DFT results

Q: What does RPBE give for a single iron atom on the (100) face of tantalum (remark: the same calculation in r2SCAN+rVV10 missed its lab check on barriers; functionals disagree on its spin)?
A: The adatom migration barrier for hopping in the most favourable direction is 1.229 eV.

Q: What does rev-vdW-DF2 give for the Rh adatom on single-layer 1T-HfS2 (remark: the same calculation in r2SCAN+rVV10 missed its lab check on barriers)?
A: The adatom migration barrier for hopping in the most favourable direction is 0.874 eV.